Simulation summary

[DFT-PBE] Pb4GeSeTe4 in R3m, (11-20) surface, 4.4 Å film: calculated band gap = 0.98 eV